Simulation summary

Ba₂W₃O₁₀ [#12] was studied in r2SCAN, where its ΔHf equals -2.67 eV per atom. Y2PbTe [P4/mmm] was studied in r2SCAN+rVV10, where its shear modulus of elasticity equals 33 GPa and its tensile modulus equals 83 GPa.